{"formula": "CrPSe4", "sg": "P-1", "case": "neutral Se vacancy (site 2 of 4), 36-atom cell", "xc": "LDA", "calculated largest energy gap near the Fermi level [eV]": 0.475, "calculated gap between the highest occupied and lowest unoccupied levels [eV]": 0.475}
{"formula": "SnMo3S5Se3", "sg": "#156", "case": "neutral antisite Se on the Mo sublattice (next to 6 S), vs. pure elements, 36 atoms/cell", "xc": "MACE-MPA-0+D3(BJ) (machine-learned potential)", "defect formation energy [eV]": 4.28}